Computed values

CaCdZnSe3 (space group P3m1) by MACE-MPA-0 (machine-learned potential) -> energy of formation -0.99 eV per atom
Pt2GaAl2 (space group P3m1) by MACE-MPA-0 (machine-learned potential) -> energy of formation -0.87 eV per atom
SrFeNSe2 (space group P4/mmm) by r2SCAN (remark: doubtful: it includes the strain energy of another functional's geometry) -> energy of formation -0.57 eV per atom
TiMoC (space group I-4m2) by PET-OMat-S (machine-learned potential) -> energy of formation -0.41 eV per atom
LaYCF (space group R3m) by SevenNet-l3i5 (machine-learned potential) -> energy of formation -1.56 eV per atom
CdZnSi2O6 (space group R3) by SevenNet-l3i5 (machine-learned potential) -> energy of formation -2.04 eV per atom
In2AlN2As (space group P3m1) by revTPSS (remark: doubtful: it includes the strain energy of another functional's geometry) -> energy of formation -0.20 eV per atom
MoVS4 (space group P-3m1) by MACE-MPA-0 (machine-learned potential) (remark: doubtful: it includes the strain energy of another functional's geometry) -> energy of formation -0.83 eV per atom